[DFT-HSE06] GaAsSe2Te, sheet, on the lattice of ScAsSe2Te: computed band gap = 0.8 eV